{"formula": "corundum (Al2O3)", "case": "molybdenum on the aluminum site, charge state +3, free-carrier scattering neglected, defect concentration 1 × 10²⁰ cm⁻³", "xc": "HSE06 (partly with r2SCAN force constants) + T-matrix and Boltzmann transport", "remark": "the same calculation in r2SCAN missed its lab check on dopants that give free carriers; the defect's scattering is probably a little low; may not be converged in the phonon mesh", "lattice thermal conductivity perpendicular to the c axis at 300 K [W/mK]": 24.7, "lattice thermal conductivity along the c axis at 300 K [W/mK]": 25.7}
{"formula": "Pd–La pair (neutral atoms, isolated)", "case": "different orbitals for different spins, lowest state found", "xc": "scalar-relativistic r2SCAN", "S² expectation value at an internuclear distance of 0.35 Å": 0.76, "S² expectation value at an internuclear distance of 0.4 Å": 0.76, "S² expectation value at an internuclear distance of 0.45 Å": 3.75, "S² expectation value at an internuclear distance of 0.5 Å": 3.76, "S² expectation value at an internuclear distance of 0.6 Å": 8.76, "S² expectation value at an internuclear distance of 0.7 Å": 3.76}
{"formula": "amorphous InGaZnO4", "case": "Zn atom (bonded to 4 O; 2.74 Å from the defect) at an O vacancy (charge +2; the missing O was bonded to 1 In and 3 Zn; nearest metals Zn at 2.0 Å, In at 2.2 Å, Zn at 2.4 Å, Zn at 2.7 Å and Zn at 3.3 Å)", "xc": "r2SCAN meta-GGA", "remark": "such values missed their lab check; a learned potential made the glass; includes a lasting rearrangement of the glass", "⁶⁷Zn NMR quadrupolar coupling parameter C_Q [MHz]": -16.9, "quadrupolar asymmetry parameter η_Q": 0.88}
{"formula": "gas-phase reaction NbO(OH)2⁻ → Nb(OH)2 + O⁻", "xc": "ωB97M-V//ωB97X-D3(BJ)", "remark": "not checked against measurements", "ΔE_diss(0 K) [eV]": 6.69}
{"formula": "inward diffusion of B at the Si-terminated C54-TiSi2(111) surface", "case": "axes a < b < c, 1.5 B atoms/nm², from its most stable site up to 2.15 Å deep to that 2.15 to 4.3 Å deep", "xc": "RPBE on rescaled rev-vdW-DF2 geometries", "remark": "not checked against measurements; the clean surface is partly reconstructed", "overall electronic energy barrier (w/o ZPVE) [eV]": 1.36}
{"formula": "polar orthorhombic (Pca21) HfO2 with Al on 12.5% of the cation sites and F on 6.25% of the anion sites", "case": "stress-free, one quasi-random Hf28Al4O60F4 cell, uniform polarization reversal with oxygen crossing the cation planes, through Pbcm", "xc": "r2SCAN+rVV10", "remark": "not checked against measurements; a more distorted form of the stress-free polar phase is lower", "barrier height for polarization switching [meV per formula unit]": 155.3, "end-point energy difference of the switching path (final minus initial) at fixed dopant arrangement [meV per formula unit]": 10.6, "c-axis spontaneous polarization, half the polarization change on switching [μC/cm²]": 82.2}
{"formula": "silicon (100) surface (2×1) whose dimers each carry one hydrogen atom and one NH2 group, with all the groups on the same side of the row", "case": "Mg atom (bonded to 7 C, and to 2 N of the surface) of intact adsorbed MgCp2, adsorbed at a surface density of 0.85 × 10¹⁴ per cm²", "xc": "PBEsol ΔSCF on r2SCAN+rVV10 geometries", "remark": "not checked against measurements; partly dissociated, with a bond stretched by over 18%", "core-level Mg 2p3/2 binding-energy shift (relative to Mg bonded to 10 C in gaseous MgCp2) [eV]": -2.32}
{"formula": "Σ43 (335)[1-10] symmetric tilt grain boundary in fcc Ir", "xc": "LAK + Landauer transport", "remark": "the same calculation in r2SCAN missed its lab check", "ASR (area-specific resistance) [fΩ m²]": 0.625, "average probability of electron reflection [%]": 54.8, "Landauer conductance per unit area [×10¹⁵ S/m²]": 0.8764}
{"formula": "interstitial hydrogen in amorphous indium gallium oxide (In:Ga = 3:1)", "case": "180-atom model no. 3, E_F = E_CBM, chemical potential from ½H2", "xc": "HSE06 (relaxed in HSE06)", "remark": "a learned potential made the glass; the activation energy is too high, to judge by measurements", "E_form,min + E_mig (long-range), charge +1 [eV]": -0.06}
{"formula": "gaseous GeMeCl3", "case": "name: trichloro(methyl)germane", "xc": "r2SCAN-D4//ωB97X-D3(BJ)", "remark": "not checked against measurements", "vertical IP [eV]": 10.82, "IP_ad [eV]": 10.42, "EA_ad [eV]": 1.39, "vertical electron detachment energy of the anion [eV]": 3.08}
{"formula": "La–Pt pair (neutral atoms, isolated)", "case": "lowest-energy electronic solution found, classical scattering integral over the repulsive part of the pair potential, Pt impact on La at rest, energy as E_lab", "xc": "scalar-relativistic r2SCAN", "remark": "not checked against measurements", "S_n(E = 240 eV) [eV Å²]": 638, "S_n(E = 721 eV) [eV Å²]": 1320, "S_n(E = 2404 eV) [eV Å²]": 2640, "S_n(E = 7213 eV) [eV Å²]": 4480}
{"formula": "reaction in water with reactants Si(OH)2(CH3)2 and H3PO4 and products Si(OH)(CH3)2(OP(O)(OH)2) and H2O", "case": "1 M in pure H2O, no dissociation, no explicit solvent waters", "xc": "PBE0-D3(BJ)/SMD//B3LYP-D4", "remark": "checked against only a few measurements", "Gibbs free energy change for the reaction at 25 °C [kJ/mol]": -4.0}
{"formula": "amorphous indium-zinc oxide (5:1 In:Zn)", "case": "O atom (neighbours In at 2.15 Å (which has 6 O), In at 2.18 Å (5 O), In at 2.20 Å (4 O), In at 2.56 Å (6 O); 3.33 Å from the defect) at an O vacancy (charge +1; the missing O was bonded to 3 In; nearest metals In at 2.1 Å, In at 2.5 Å, In at 2.6 Å, In at 3.1 Å and In at 3.3 Å)", "xc": "LAK on r2SCAN geometries", "remark": "a learned potential made the glass; it may ionize in a larger cell; this form is never the stable one in HSE06", "local s spin magnetization inside the PAW sphere [electrons]": 0.008, "l = 1 projected spin population in the atom's PAW augmentation sphere [electrons]": 0.056}
{"formula": "Cu(CF3C(O)CC(CF3)O) on the Cu(111) surface", "xc": "rev-vdW-DF2", "longest C-F bond length in the adsorbate [Å]": 1.36}
{"formula": "clean (110) surface of tungsten", "case": "bis(cyclopentadienyl)dihydridomolybdenum adsorbed on a full inhibitor layer of aniline (bound by aniline → C6H6N* + ½ H2; 2.0 per nm²), supercell area of 1.48 nm²", "xc": "r2SCAN+rVV10", "remark": "not checked against measurements", "molecular adsorption energy (negative if bound) [eV]": -1.35}
{"formula": "clean TiN(100)", "case": "inhibitor layer of hexanethiol (bound by HexSH → C6H13S* + ½ H2), supercell area of 1.78 nm²", "xc": "optB88-vdW//r2SCAN+rVV10", "remark": "r2SCAN+rVV10 missed its lab check on layers' densities and losses", "reaction energy per molecule for raising the grafting density from 3.9 to 4.5 nm⁻² [eV]": -1.44, "reaction energy per molecule for raising the grafting density from 4.5 to 5 nm⁻² [eV]": -1.91, "reaction energy per molecule for raising the grafting density from 5 to 5.6 nm⁻² [eV]": -1.83}